Computed values

Crystal  Space group  Case  observed  Functional  Remark  Result
ordered In0.5Al0.5N  I-42d  -  -  MACE-MPA-0 (machine-learned potential)  -  formation energy from the elements -0.7 eV per atom
Zn3SSeTe  P3m1  +1.5% biaxial strain in the (0001) plane, other dimensions held  -  GLLB-SC  -  hole conductivity effective mass (directional harmonic mean) 0.257 mₑ
InAlO3  R3m  -  -  PBE+D3(BJ)  -  CBM effective mass 0.18 mₑ
PbSi3O8  Immm  -  -  SevenNet-0 (machine-learned potential)  -  formation energy from the elements -2.0 eV per atom
lead titanium tin oxide Pb2TiSnO6  P4mm  -  -  DFT (PBEsol)  without LO-TO splitting  highest Γ-point phonon frequency 730 cm⁻¹
V2O5  C2/m  -  -  PBE+U  doubtful: it relaxed to a cell whose proportions differ from the given one's by over 8%  hole conductivity effective mass (directional harmonic mean) 2.876 mₑ
copper manganese gallium telluride Cu2MnGaTe4  I-4  -  -  DFT (PBEsol)  -  net magnetization 0.5 μB/atom
WC-type niobium(III) nitride  -  -  a = 2.95 Å (WC type, Nb-rich limit of homogeneity range); NbN (hexagonal): density = 8.4 g/cm³  DFT (PBEsol)  -  lattice constant a 2.934 Å; unit-cell parameter c 2.856 Å; mass per unit volume 8.339 g/cm3; average nearest-neighbor distance 2.215 Å; minimum distance from Nb to its nearest neighbors 2.215 Å; maximum distance from Nb to its first-shell neighbors 2.215 Å
CeS  Fm-3m  -  -  DFT (PBE)  -  Poisson's ratio from the Hill-averaged bulk and shear moduli 0.249; aggregate compressional wave velocity VP 5.006 km/s; transverse sound velocity vt of the polycrystalline aggregate 2.892 km/s; elastic Debye temperature θD 336.1 K
NaCl-type zirconium monoboride  -  -  -  PET-OMat-S (machine-learned potential)  -  Voigt–Reuss–Hill shear modulus 54.50 GPa; E_Hill 146.9 GPa; second-order elastic constant C11 345.7 GPa; second-order elastic constant C12 68.63 GPa; second-order elastic constant C44 25.72 GPa; Poisson's ratio from the Hill-averaged bulk and shear moduli 0.348
InBN2  P-4m2  -  -  DFT (PBEsol)  -  second-order elastic constant C13 155.2 GPa; second-order elastic constant C33 428.7 GPa; second-order elastic constant C44 119.7 GPa; Poisson's ratio from the Hill-averaged bulk and shear moduli 0.279; aggregate compressional wave velocity VP 7.603 km/s; transverse sound velocity vt of the polycrystalline aggregate 4.212 km/s
ZrSiO4 (zirconium(IV) silicate)  Cmmm  on the lattice of ZrGeO4  unstrained ZrSiO4 (zircon, I41/amd): static permittivity = 12 (ceramic, approximate value)  DFT (PBEsol)  doubtful  static εr 124